DFT results

[HSE06] CdIn2GeN4 (Pmn21), carriers: electrons (remark: or more): minimum vertical separation between the two lowest conduction bands near the CBM (HSE06) = 3 eV